Simulation summary

RPBE//rev-vdW-DF2 run on the reaction CH3CH2I* → CH3CHI* + H* on Mo(110) precovered with 10.7 O per nm², 1.12 nm² cell (remark: the layer has a lower arrangement that the search missed; the layer rearranges into a higher form than its reference, and a lower one may exist; any barrier to entering the layer is left out; further bonds break past the saddle) finished: apparent activation energy relative to the gas-phase reactant = 1.31 eV
r²SCAN+rVV10//rev-vdW-DF2 run on the reaction CH3OH* → CH2OH* + H* on Ru(0001) precovered with 1.3 hfac per nm², 1.59 nm² cell, hfac: hexafluoroacetylacetonate (remark: the same calculation in rev-vdW-DF2 missed its lab check on clean surfaces' barriers; any barrier to entering the layer is left out) finished: apparent activation energy relative to the gas-phase reactant = -0.58 eV
r²SCAN+rVV10//rev-vdW-DF2 run on the reaction CoCp2* → Co(cyclo[CCHCHCHCH])(Cp)* + H* on Co/Si-terminated CoSi(100) precovered with 3.8 I per nm², 1.56 nm² cell (remark: the same calculation in rev-vdW-DF2 missed its lab check on clean surfaces' barriers; the search may have missed a lower arrangement of the layer; any barrier to entering the layer is left out; the slab's lower magnetic state isn't used) finished: apparent activation energy relative to the gas-phase reactant = -2.02 eV
rev-vdW-DF2 run on the reaction HCOOH* → HCOO* + H* on Ir(211) precovered with 1.6 (MeCp) per nm², 1.82 nm² cell (remark: this method missed its lab check on clean surfaces' barriers; any barrier to entering the layer is left out) finished: apparent activation energy relative to the gas-phase reactant = -0.91 eV
RPBE//rev-vdW-DF2 run on the reaction HCOOH* → HCOO* + H* on Rh(211) precovered with 1.7 acac per nm², 1.78 nm² cell, acac: acetylacetonate (remark: any barrier to entering the layer is left out) finished: apparent activation energy relative to the gas-phase reactant = 0.11 eV
r²SCAN+rVV10//rev-vdW-DF2 run on elementary step MoCl5* → MoCl4* + Cl* on the Si termination of tetragonal MoSi2(112) at 5.6 nm⁻² I precoverage, surface cell area 1.24 nm² (remark: the same calculation in rev-vdW-DF2 missed its lab check on clean surfaces' barriers; the surface itself rearranges; the layer rearranges into a higher form than its reference, and a lower one may exist; the search may have missed a lower arrangement of the layer; any barrier to entering the layer is left out) finished: apparent activation energy relative to the gas-phase reactant = -1.20 eV